Calculated properties

We ran HSE06 on a neutral Se vacancy in Mo2SeTe3 (P3m1) (24-atom cell) (remark: doubtful: the step to a band edge, which was taken from another method's bands, may not hold here) and found that its calculated HOMO-LUMO energy gap ΔE_HL is 0.000 eV.
We ran TPSS on Ta₅NbN₆ (tantalum niobium nitride) (P-62m) and found that its density of electronic states g(E) within roughly 0.4 eV on either side of the Fermi level is 0.110 states/eV per atom.
When the Sb(Se) defect in Mg₂SnZn₃S₃Se₃ (P31m) (substituted fraction x = 1/9) is calculated with PBE+D3(BJ) (remark: doubtful: the moment doesn't fit the electron count, so bands are partly filled on this k-mesh), the total spin magnetic moment of the cell is 0.750 Bohr magnetons and the maximum spin magnetic moment on a single atom is 0.207 Bohr magnetons.
We ran optB86b-vdW on the (010) surface plane of K₄HfCS₆ (Imm2) (5.7 Å slab) and found that its IP is 4.11 eV.